beta-SnB₄O₇ by PBEsol → average volume per atom 8.5 Å^3/atom